We ran PW91 on Ge5Si9 in C2, monoclinic (+0.8% biaxial strain in the (001) plane) and found that its calculated energy gap is 0.50 eV. When ordered In0.5Al0.5N in R-3m, rhombohedral is calculated with GW (G0W0@PBE), the calculated energy gap is 2.59 eV. Experiment gives In0.5Al0.5N (alloy, wurtzite, P63mc) an optical gap of 2.56 eV (film, sputtered on sapphire, degenerate n-type 10^20-10^21 cm-3, Burstein-Moss shifted).